Computed values

| crystal | space group | case | functional | calculated VBM–CBM gap [eV] | measured |
|---|---|---|---|---|---|
| Mg2S3Sn2Te | P4mm, tetragonal | - | HSE06 | 0.0 | - |
| Cu2InSn (100) | Pmmn, orthorhombic | 6.1 Å thick layer | HSE06 | 0.0 | - |
| V3Se4 | C2/m | - | MS-PBEl | 0.0 | - |
| InGaBi2 | - | (110) film, about 13 Å thick (on the ordered crystal's own axes), with Sb for the outermost Bi | TASK | 0.0 | - |
| TaV5C4 | - | (100) film, about 12 Å thick (on the ordered crystal's own axes), with Nb for the outermost V | HISS+SOC | 0.0 | - |
| AgBiF4 (100) | I4_1md, tetragonal | 11.5 Å thick layer | HSE06 | 3.8 | - |
| CaY2Zn2 | - | (100) surface slab, thickness: approx. 12 Å, indexing: ordered cell, substitution: Sc for outermost Y | HSE06 | 0.0 | - |
| NiPtTa4 (101) | P4/mcc, tetragonal | 3.9 Å thick layer | HSE06 | 0.0 | - |
| MgS2 (11-20) | R-3m, rhombohedral | 7.9 Å thick layer | HSE06@PBE | 2.2 | - |
| Mo13V2 (110) | P-1, triclinic | 8.3 Å thick layer | HSE06 | 0.0 | - |
| Au3RbSi (11-20) | R3m, rhombohedral | 6.8 Å thick layer | HSE06 | 0.6 | - |
| Sc2PtSn | P21/m | - | PBEsol | 0.0 | - |
| SeTi | - | (11-20) surface slab, slab thickness of about 8 Å | HSE06 | 0.0 | - |
| AuInSc | - | (11-20) surface slab, slab thickness of about 9 Å | HSE06 | 0.0 | - |
| InRh2Sn (100) | I4/mmm, tetragonal | 6.5 Å thick layer | r2SCAN | 0.0 | - |
| H3La | P6_3/mmc, hexagonal | - | DD-r2SCANH | 1.6 | H3La (Fm-3m): optical gap 1.87 eV |
| InMgNi | Pnma, orthorhombic | - | PBEsol | 0.0 | - |
| RhTa4 | - | (110) surface slab, ≈10-Å-thick layer, film plane {310} in the underlying cubic frame | HSE06 | 0.0 | - |
| In3MgY4 (100) | I4/mmm, tetragonal | 10.5 Å thick layer | HSE06 | 0.0 | - |
| MoTa5 (100) | C2/m, monoclinic | 14.7 Å thick layer | HSE12 | 0.0 | - |
| Ag2Zn2InGa | Pm | - | HSE06 | 0.0 | - |
| Ag3AuS2 | Ibam, orthorhombic | - | HSE12+SOC | 2.0 | - |
| Ag5Se (10-10) | P-62m, hexagonal | 17.5 Å thick layer | HISS | 0.0 | - |
| ClH2LuO2 (010) | P2_1/m, monoclinic | 3.5 Å thick layer | r2SCAN | 5.4 | - |